LDA on r2SCAN geometries run on Cu in Fm-3m, (111) coherent twin boundary, normal strain of −3% across the plane (negative = compressive), σ⊥ held at the resulting value and its work included (remark: not checked against measurements) finished: planar fault energy = 30.6 mJ/m²
r2SCAN run on Os in P63/mmc, I2 stacking fault on (0001), under 2% tensile biaxial strain in the plane (remark: not checked against measurements) finished: planar fault energy = 915 mJ/m²